Calculated properties

Q: What does r²SCAN give for Fe₄RuCoAl₆ in Cmmm?
A: The formation energy is -0.33 eV per atom.

Q: What does revTPSS give for the point defect O(N) in LiMgBN₂ in I-4m2 (1 in 18)?
A: The theoretical widest gap near the Fermi level is 2.378 eV and the theoretical gap between filled and empty levels is 0.000 eV.